Within LAK, the N_O substitutional defect in the TaN(001)/m-HfO$_{2}$(001)/TaN(001) heterostructure (in m-HfO$_{2}$, 8.9 Å from the outermost atomic plane of the electrode at interface 1, coordinated by 3 Hf, 7.5×10¹³ cm⁻²) (remark: one site in one model; not checked against measurements) is found to have an E$_{f}$ at the electrode's E$_{F}$ (N$_{2}$ and O$_{2}$ molecule references) of 2.91 eV.

CaTiO$_{3}$ (perovskite, 8 f.u. cell, 2 La in place of Ca, 2 Sc in place of Ti) (single quasirandom supercell with P1 symmetry at zero stress) was studied in r²SCAN+rVV10 (remark: not checked against measurements), where its Ca-site ECoN equals 7.2, its maximum calcium offset with respect to its site in the ideal structure equals 0.29 Å, its average Ti bond length equals 1.954 Å, its shortest bond distance involving titanium equals 1.865 Å, its Ti-site ECoN equals 5.7 and its maximum titanium offset with respect to its site in the ideal structure equals 0.12 Å.

The etch step (*O)3Si(CH3) + HCl(g) → (*O)2SiCl(CH3) + *OH (HCl breaking the Si-O back bond) on α-cristobalite SiO$_{2}$(101) slab terminated by 4.9 single Si–OH groups per nm² of surface (1.63 nm² surface cell) was studied in transition-state theory on r²SCAN+rVV10 (remark: this method missed its lab check on barriers), where its log10 of the rate of passage through the TS in s⁻¹ per free site from the gas-phase reactant at 1 Torr and 25 °C equals -21.6, its log10 of the rate of passage through the TS in s⁻¹ per free site from the gas-phase reactant at 1 Torr and 250 °C equals -11.4, its log10 of the rate of passage through the TS in s⁻¹ per free site from the gas-phase reactant at 1 Torr and 600 °C equals -5.9, its log10 of the rate constant in s⁻¹ for reaction from the adsorbed state at 25 °C equals -19.3, its log10 of the rate constant in s⁻¹ for reaction from the adsorbed state at 250 °C equals -6.0 and its log10 of the rate constant in s⁻¹ for reaction from the adsorbed state at 600 °C equals 1.1.

Within r2SCAN, the S_Al substitution at the CSL Σ7 (321)[-111] symmetric tilt boundary in NiAl (CsCl structure) (Al-site substitution, d = 0.5 Å from the GB plane, GB area per solute 0.92 nm²) (remark: not checked against measurements) is found to have an E$_{seg}$ relative to a substitutional site in bulk NiAl (negative if bound) of -1.18 eV.

Within ωB97X-D3(BJ), gaseous TaCl2(NMe2)⁻ (doublet, anion of: dichloro(dimethylamido)tantalum) (remark: a ground state's spin is unsure) is found to have an energy of zero-point vibrations of 2.261 eV.

the gas-phase reaction TiCp2(NEtMe)2 → TiCp2(NEtMe) + NEtMe was studied in PBE0-D3(BJ), where its d$_{reactant}$(Ti-N), leaving ligand equals 1.971 Å, its overall Wiberg-Mayer bond order between the leaving ligand and the rest of the complex equals 0.93, its relaxed force constant of the cleaved bond, before cleavage equals 209 N/m, its Σq_Bader over the atoms of the leaving ligand, reactant state equals -0.51 e and its electronic dissociation energy to frozen fragments equals 255 kJ mol⁻¹.

Within HSE06 on r²SCAN+rVV10 geometries, tetragonal (P42/nmc) ZrO2 with Gd on 3.12% of the cation sites and F on 1.56% of the anion sites (stress-free, one quasi-random Zr31GdO63F cell) (remark: the same calculation in r2SCAN+rVV10 missed its lab check) is found to have an E − E_Pca2_1 of 32.7 meV per formula unit.

Bis(ethylcyclopentadienyl)ruthenium adsorbed on a full inhibitor layer of butanethiol (bound by BuSH + OH* → C4H9S* + H2O; 2.7 per nm²) on amorphous TiO$_{2}$ with 4.1×10¹⁴ OH/cm² (1.46 nm² surface unit cell, gas-phase pressure of 10 Pa) was studied in transition-state theory on r²SCAN+rVV10 (remark: not checked against measurements; one patch of a glass that a learned potential made; with estimated vibrations), where its log10 of the equilibrium fractional coverage of the molecular (non-dissociated) precursor state at 250 °C, ignoring its reactions equals -7.1.

Within r²SCAN+rVV10, the reaction Ta-O + NH3 → Ta-NH2 + H-O of one molecule with one Ta-O bond in amorphous Ta2O5 (at one 2.07 Å bond picked as typical, with the attacked Ta bonded to 6 O, and the leaving O to 3 Ta at angles of 106° and 106° to the bond, before the molecule comes) (remark: a learned potential made the glass) is found to have a Bader atomic charge Q of the attacked tantalum centre of 2.95 e and a Bader charge of the leaving oxygen of -1.24 e.

The vacancy–niobium complex (V$_{\mathrm{O}}$–Nb$_{\mathrm{Hf}}$) in m-HfO$_{2}$ (O site type: 3 × Hf at mean 2.08 Å, spin polarization 1 μB at q = -2 and 2 μB at q = -3, metastable minimum used for q = -2) was studied in DD-r²SCAN (remark: a lower electronic state was found; the spin is unsure; such values missed their lab check), where its vertical photoluminescence energy for electron capture at charge -2 equals 0.07 eV and its vertical photoionization energy for electron emission from charge state -3 equals 1.67 eV.

Within r²SCAN+rVV10, a P4mm PbZr$_{0.5}$Ti$_{0.5}$O$_{3}$(001) ferroelectric capacitor with VO$_{2}$-terminated SrVO$_{3}$(001) top and bottom electrodes in short circuit (17 cation planes thick, ending in PbO, ordered alloy, cubic perovskite SrVO3 strained to fit the film, abrupt single-domain model, planes counted from the interface that the polarization points away from) (remark: not checked against measurements) is found to have an out-of-plane polar cation–anion displacement δ$_{z}$ in cation plane 1 of 0.34 Å, an out-of-plane polar cation–anion displacement δ$_{z}$ in cation plane 2 of 0.33 Å, an out-of-plane polar cation–anion displacement δ$_{z}$ in cation plane 3 of 0.41 Å, an out-of-plane polar cation–anion displacement δ$_{z}$ in cation plane 4 of 0.32 Å, an out-of-plane polar cation–anion displacement δ$_{z}$ in cation plane 5 of 0.42 Å and an out-of-plane polar cation–anion displacement δ$_{z}$ in cation plane 6 of 0.32 Å.

Within r2SCAN, an O atom (bonded to 1 In and 3 Zn; 3.33 Å from the defect) at an O vacancy (charge 0; the missing O was bonded to 1 In, 1 Ga and 1 Zn; nearest metals In at 1.9 Å, Zn at 2.0 Å, Ga at 2.0 Å, Zn at 3.2 Å and Zn at 3.3 Å) in amorphous indium gallium zinc oxide with an atomic ratio of In:Ga:Zn = 1:1:4 (remark: not checked against measurements; a learned potential made the glass; it may ionize in a larger cell; with the core hole its sign may differ) is found to have an initial-state O 1s core-level shift (CLS) from the mean O binding energy in the defect-free film of 0.02 eV and an initial-state oxygen 1s core-electron binding energy minus that of the same atom without the defect of -0.17 eV.

Within optB88-vdW//rev-vdW-DF2, the reaction NH* + O* → OH* + N* on Mo(321) (remark: the same calculation in rev-vdW-DF2 missed its lab check) is found to have an E$_{a}$ relative to separately adsorbed reactants of 0.91 eV.

A Cl atom (bonded to Mo, and to 2 Ru of the surface) of intact adsorbed MoOCl4 on (2×2)-O_hcp/Ru(0001) at θ_O = 0.25 (at a coverage of 0.99/nm²) was studied in r²SCAN+rVV10 (remark: at best metastable, as a reacted form is lower), where its d(Cl–Mo) equals 2.62 Å, its closest Cl–Ru contact distance to the surface equals 2.44 Å, its longest adsorbate–surface Cl–Ru bond equals 2.45 Å and its height h above the top non-H atom of the adsorbate-free slab equals 0.9 Å.

Within r²SCAN+rVV10, Gd:HfO$_{2}$ in the antipolar Pbca phase, 6.25 cation% Gd, with compensating V_O on 1.56% of O sites (zero pressure, one Hf$_{30}$Gd$_{2}$O$_{63}$ SQS) (remark: not checked against measurements) is found to have a shortest lattice parameter of the pseudocubic cell of 5.027 Å, an intermediate pseudo-cubic cell parameter of 5.074 Å and a longest edge of the pseudocubic cell of 5.239 Å.

Within r²SCAN+rVV10//rev-vdW-DF2, cyclo[C(CHCH$_{3}$)CHCHCHCH](ads) → cyclo[C(CCH$_{3}$)CHCHCHCH](ads) + H(ads) over Si-terminated CoSi$_{2}$ (111) (remark: not checked against measurements) is found to have a reaction energy relative to isolated adsorbed species, without coadsorbate interactions of 0.33 eV.

Within r²SCAN with semicore states, an O atom (bonded to 2 Ga and 1 Zn at 1.82 to 1.94 Å) in amorphous InGaZnO4 of low density (5.53 g/cm³) (defect-free, quenched sample 1) (remark: such values missed their lab check; a learned potential made the glass) is found to have a ¹⁷O quadrupole coupling C_Q (eQV_zz/h) of 4.76 MHz.

a rutile-type TiO$_{2}$–GeO$_{2}$ superlattice with (001) interfaces (fully relaxed P21/c cell, repeat of 2 + 1 cation layers) was studied in PBEsol (remark: not checked against measurements), where its calculated energy band gap equals 1.4 eV.

O vacancy with added F near the amorphous SiO$_{2}$/amorphous InGaZnO$_{4}$ interface (model 2) (2.3 Å from interface 1 on the amorphous InGaZnO$_{4}$ side) was studied in HSE06 (remark: one site in one model; the defect moves or rebonds away from this site; an unsure charge correction; a lower structure may be missing; not checked against measurements), where its reaction energy of passivation with F$_{2}$ as the atomic reservoir, E$_{F}$ at midgap of amorphous InGaZnO$_{4}$ (negative if exothermic) equals -1.66 eV and its passivation reaction energy with HF as source and 1/2 H$_{2}$ as by-product, E$_{F}$ at mid-gap of amorphous InGaZnO$_{4}$ (negative if exothermic) equals 1.25 eV.

the sixth transition state in the aqueous cleavage of the Si-N bond of Si(NHSiH3)3-NH2 (a cluster model of silicon nitride) by HF with H3PO4 (3 further explicit waters, etchant at 1 mol/L, its parts already together, associative path; at this point: Si-N breaks) was studied in B3LYP-D4/C-PCM, where its Si–N(leaving group) distance equals 2.829 Å and its magnitude of the imaginary frequency ν‡ equals 94 cm-1.

Within PBE0-D3(BJ)//ωB97X-D3(BJ), gaseous SiF3 (name: silicon trifluoride) (remark: this method's mean absolute error is over its lab check's limit) is found to have an adiabatic electron affinity of 2.29 eV.

Within ωB97M-V/SMD//B3LYP-D4, Si(CH$_{3}$)(OH)$_{2}$–OH + HF·H$_{3}$O⁺ (aqueous Si–O cleavage, low-k OSG cluster model) (associative mechanism, 3 additional explicit waters, preformed etchant complex at 1 mol/L) (remark: this method missed its lab check) is found to have a G(reactant complex) − G(separated reactants) at 25 °C of 22.8 kJ mol⁻¹, a G(TS1) − ΣG(isolated reactants) at 25 °C (Si–F bond formation and 3 H transfers) of 65.0 kJ mol⁻¹, a G(first intermediate, adduct) − G(separated reactants) at 25 °C of 20.2 kJ mol⁻¹, a Gibbs energy ΔG of the 2nd intermediate (addition complex) relative to the infinitely separated reactants at 25 °C of 20.0 kJ mol⁻¹ and a relative free energy of the product complex (PC) at 25 °C, with the sum of the isolated reactants set to zero of -8.7 kJ mol⁻¹.

the gas-phase reaction SbH2(iPr) → SbH2 + iPr was studied in a collision-limit estimate on ωB97M-V//PBE0-D3(BJ) (remark: not checked against measurements), where its maximum possible log10 k∞ at 200 °C, k∞ in s⁻¹ equals -4.3, its maximum possible log10 k∞ at 300 °C, k∞ in s⁻¹ equals -0.3 and its maximum possible log10 k∞ at 400 °C, k∞ in s⁻¹ equals 2.4.

Within rev-vdW-DF2, the reaction Ni(iPr-amd)2* → Ni(CH3CH(CH3)NC(CH2)NCH(CH3)CH3)(iPr-amd)* + H* on Si-terminated NiSi2(111) (iPr-amd: N,N'-diisopropylacetamidinate) (remark: this method puts whole depositions too far uphill) is found to have a reaction energy relative to isolated adsorbed species, without coadsorbate interactions of -0.52 eV.